Computed values

Task: estimate the r²SCAN+D3(BJ) result for Al5Ge in Cmmm.
Answer: mean atomic volume 15.9 Å³ per atom

Q: What does HSEsol give for Y5B in R-3m?
A: The calculated E_gap is 0.00 eV.

Q: What does GAM give for ordered Hg0.5Zn0.5Se in I-42d?
A: The calculated E_gap is 0.00 eV.

Q: What does HSE06 hybrid DFT give for BaCaPI in R3m?
A: The calculated smallest direct gap is 2.353 eV.

Q: What does r2SCAN meta-GGA give for ordered Mg0.4Cd0.2Zn0.4Se in I-4m2?
A: The mh* (harmonic average over directions) is 0.413 mₑ.

Task: estimate the DFT (PBEsol) result for Ti2PdAu3 in P4mm.
Answer: calculated E_gap 0.00 eV

Task: estimate the PET-OMAD-S (machine-learned potential) result for MgY4Zn2Al in R-3m.
Answer: formation energy from the elements -0.30 eV per atom

Task: estimate the DFT (PBEsol) result for Ba2SiS2Se2 in P2_1/m.
Answer: mean atomic volume 27.6 Å³ per atom